DFT results

## MoP (No. 156), As_P center, substituted fraction x = 1/18
DFT-PBE results
unit cell dimension a: 3.249 angstrom
cell parameter along the c axis: 3.203 angstrom
mean dopant–neighbour distance over the 6 closest atoms: 2.517 angstrom
relative change in mean atomic volume: 0.701 %

## WMoS2Te2 (No. 187), neutral V_S center, 24 atoms/cell
SCAN results
remark: doubtful
net spin magnetisation per cell: 0.318 μB
maximum atom-resolved spin moment: 0.099 μB

## PdSe (P63/mmc), (11-20) surface, 7.6 Å film
DFT-r2SCAN results
surface energy per unit area: 0.55 J m-2

## ordered AlSb0.25As0.75 (No. 111), neutral V_Al center, +1.5% biaxial (001) strain, 64-atom supercell, elemental reference states
DFT-PBEsol results
E_f: 3.29 eV